HSE06 run on Nb2TaMo [Cmm2] finished: calculated energy band gap = 0.00 eV